Computed values

crystal & space group & theory & result & experimental value \\
\hline
MgBaB2O5 & P21/c, monoclinic & DFT (r2SCAN) & first-order pressure coefficient of the electronic gap 91.2 meV/GPa; calculated change in band gap per unit volumetric strain -6.04 eV; calculated slope of the minimum direct gap vs. ln(V/V_0) -5.94 eV; bulk modulus −V(∂P/∂V) 66.2 GPa & - \\
Mg2ZnCrN4 & I-42m & DFT (r2SCAN) & first-order pressure coefficient of the electronic gap 7.4 meV/GPa; calculated change in band gap per unit volumetric strain -1.09 eV; calculated slope of the minimum direct gap vs. ln(V/V_0) -1.90 eV; bulk modulus −V(∂P/∂V) 147 GPa & - \\
BaCaSe2O8 & R-3, rhombohedral & DFT (r2SCAN) & first-order pressure coefficient of the electronic gap 31.3 meV/GPa; calculated change in band gap per unit volumetric strain -1.45 eV; calculated slope of the minimum direct gap vs. ln(V/V_0) -1.45 eV; bulk modulus −V(∂P/∂V) 46.4 GPa & - \\
Sb2P4O13 & C2/c, monoclinic & r²SCAN+rVV10 & first-order pressure coefficient of the electronic gap 34.1 meV/GPa; calculated change in band gap per unit volumetric strain -1.36 eV; calculated slope of the minimum direct gap vs. ln(V/V_0) -1.67 eV; bulk modulus −V(∂P/∂V) 39.9 GPa & - \\
V2Y5O12 & C2/m, monoclinic & r²SCAN+U & first-order pressure coefficient of the electronic gap 9.4 meV/GPa; calculated change in band gap per unit volumetric strain -1.60 eV; calculated slope of the minimum direct gap vs. ln(V/V_0) -2.41 eV; slope of ln(magnetic moment) vs. ln(volume) 0.59; bulk modulus −V(∂P/∂V) 170 GPa & - \\
V2NbSe4 & C2/m, monoclinic & DFT (r2SCAN) & first-order pressure coefficient of the electronic gap -15.2 meV/GPa; calculated change in band gap per unit volumetric strain 1.08 eV; calculated slope of the minimum direct gap vs. ln(V/V_0) 0.84 eV; slope of ln(magnetic moment) vs. ln(volume) 0.72; bulk modulus −V(∂P/∂V) 71.0 GPa & - \\
SnBa3Te4 & P4/mmm, tetragonal & r²SCAN+rVV10 & first-order pressure coefficient of the electronic gap -28.1 meV/GPa; calculated change in band gap per unit volumetric strain 0.97 eV; calculated slope of the minimum direct gap vs. ln(V/V_0) 0.92 eV; bulk modulus −V(∂P/∂V) 34.4 GPa & - \\
InBS2 & R-3m, rhombohedral & DFT (r2SCAN) & first-order pressure coefficient of the electronic gap -107 meV/GPa; calculated change in band gap per unit volumetric strain 2.06 eV; calculated slope of the minimum direct gap vs. ln(V/V_0) 1.89 eV; bulk modulus −V(∂P/∂V) 19.2 GPa & - \\
Sr2NiIrO6 & P1 & r²SCAN+U & first-order pressure coefficient of the electronic gap -2.7 meV/GPa; calculated change in band gap per unit volumetric strain 0.41 eV; calculated slope of the minimum direct gap vs. ln(V/V_0) 0.43 eV; slope of ln(magnetic moment) vs. ln(volume) 0.20; bulk modulus −V(∂P/∂V) 151 GPa & - \\
AuBa8As5 & I-4, tetragonal & r²SCAN+rVV10 & first-order pressure coefficient of the electronic gap -26.4 meV/GPa; calculated change in band gap per unit volumetric strain 0.87 eV; calculated slope of the minimum direct gap vs. ln(V/V_0) 0.67 eV; bulk modulus −V(∂P/∂V) 32.8 GPa & - \\
MnZnCa2O5 & Cmc21, orthorhombic & r²SCAN+U & first-order pressure coefficient of the electronic gap -3.6 meV/GPa; calculated change in band gap per unit volumetric strain 0.36 eV; calculated slope of the minimum direct gap vs. ln(V/V_0) 0.43 eV; slope of ln(magnetic moment) vs. ln(volume) 0.41; bulk modulus −V(∂P/∂V) 99.1 GPa & - \\
V2CrScO6 & P1, triclinic & r²SCAN+U & first-order pressure coefficient of the electronic gap -7.1 meV/GPa; calculated change in band gap per unit volumetric strain 1.51 eV; calculated slope of the minimum direct gap vs. ln(V/V_0) 1.47 eV; slope of ln(magnetic moment) vs. ln(volume) 0.30; bulk modulus −V(∂P/∂V) 212 GPa & - \\
Ba2Ti7O16 & R-3 & DFT (r2SCAN) & first-order pressure coefficient of the electronic gap 11.3 meV/GPa; calculated change in band gap per unit volumetric strain -2.28 eV; calculated slope of the minimum direct gap vs. ln(V/V_0) -2.28 eV; bulk modulus −V(∂P/∂V) 202 GPa & - \\
Co4Sr3BaO12 & P1, triclinic & r²SCAN+U & first-order pressure coefficient of the electronic gap -14.1 meV/GPa; calculated change in band gap per unit volumetric strain 1.22 eV; calculated slope of the minimum direct gap vs. ln(V/V_0) 1.19 eV; slope of ln(magnetic moment) vs. ln(volume) 0.62; bulk modulus −V(∂P/∂V) 86.8 GPa & - \\
Na2KSbCl6 & R3, rhombohedral & r²SCAN+rVV10 & first-order pressure coefficient of the electronic gap -41.6 meV/GPa; calculated change in band gap per unit volumetric strain 0.87 eV; calculated slope of the minimum direct gap vs. ln(V/V_0) 0.50 eV; bulk modulus −V(∂P/∂V) 21.0 GPa & - \\
Pb2GeS4 & P21/c & r²SCAN+rVV10 & first-order pressure coefficient of the electronic gap -113 meV/GPa; calculated change in band gap per unit volumetric strain 2.86 eV; calculated slope of the minimum direct gap vs. ln(V/V_0) 2.46 eV; bulk modulus −V(∂P/∂V) 25.4 GPa & - \\
NaAgS2O3·H2O & Pc & DFT (r2SCAN) & first-order pressure coefficient of the electronic gap 54.4 meV/GPa; calculated change in band gap per unit volumetric strain -1.76 eV; calculated slope of the minimum direct gap vs. ln(V/V_0) -1.76 eV; bulk modulus −V(∂P/∂V) 32.3 GPa & - \\
HfGeTe4 & Cmc21, orthorhombic & r²SCAN+rVV10 & first-order pressure coefficient of the electronic gap -86.5 meV/GPa; calculated change in band gap per unit volumetric strain 2.24 eV; calculated slope of the minimum direct gap vs. ln(V/V_0) 2.78 eV; bulk modulus −V(∂P/∂V) 25.9 GPa & - \\
MgHg3Se4 & P-43m & r²SCAN+rVV10 & first-order pressure coefficient of the electronic gap 42.8 meV/GPa; calculated change in band gap per unit volumetric strain -2.24 eV; calculated slope of the minimum direct gap vs. ln(V/V_0) -2.24 eV; bulk modulus −V(∂P/∂V) 52.4 GPa & - \\
AgLa3SiTe7 & P63, hexagonal & r²SCAN+rVV10 & first-order pressure coefficient of the electronic gap -37.4 meV/GPa; calculated change in band gap per unit volumetric strain 1.74 eV; calculated slope of the minimum direct gap vs. ln(V/V_0) 1.90 eV; bulk modulus −V(∂P/∂V) 46.6 GPa & - \\
YAG (Al5Y3O12) & - & DFT (r2SCAN) & first-order pressure coefficient of the electronic gap 5.0 meV/GPa; calculated change in band gap per unit volumetric strain -0.94 eV; calculated slope of the minimum direct gap vs. ln(V/V_0) -0.94 eV; bulk modulus −V(∂P/∂V) 187 GPa & bulk modulus 180 GPa \\
Y4Te3S4 & C2/m, monoclinic & r²SCAN+rVV10 & first-order pressure coefficient of the electronic gap -39.8 meV/GPa; calculated change in band gap per unit volumetric strain 2.25 eV; calculated slope of the minimum direct gap vs. ln(V/V_0) 2.02 eV; bulk modulus −V(∂P/∂V) 56.5 GPa & - \\
InLaBa2Te5 & Cmc21, orthorhombic & r²SCAN+rVV10 & first-order pressure coefficient of the electronic gap -23.4 meV/GPa; calculated change in band gap per unit volumetric strain 0.72 eV; calculated slope of the minimum direct gap vs. ln(V/V_0) 0.72 eV; bulk modulus −V(∂P/∂V) 30.9 GPa & - \\
B3N3H3F3 & R-3c, rhombohedral & r²SCAN+rVV10 & first-order pressure coefficient of the electronic gap 107 meV/GPa; calculated change in band gap per unit volumetric strain -1.74 eV; calculated slope of the minimum direct gap vs. ln(V/V_0) -1.76 eV; bulk modulus −V(∂P/∂V) 16.2 GPa & - \\